Computed values

At the HSE06 on r²SCAN geometries level, an In atom (bonded to 6 O; 3.78 Å from the defect) at an O vacancy holding two H (charge 0; as two H on metals; the missing O was bonded to 2 In and 2 Zn; nearest metals In at 2.0 Å, Zn at 2.2 Å, In at 2.3 Å, Zn at 2.5 Å and Zn at 3.5 Å) in amorphous InGaZnO4 of low density (5.53 g/cm³) (remark: such values missed their lab check, which had only other elements; a learned potential made the glass) shows a ¹¹⁵In NQCC (C_Q) of 145 MHz.